With HSE06 with spin-orbit coupling, we obtain for trigonal Cd3Se2S (P3m1) a linear-in-k spin-splitting parameter of the conduction band edge from HSE06 of 0.00 eV Å, a Rashba contribution to the spin texture at the conduction band edge (HSE06) of 0.00 %, a valley splitting energy at the top of the valence band with the HSE06 hybrid functional of 0.000 meV and a direct–fundamental bandgap difference ΔEg in HSE06 with SOC of 0.00 eV.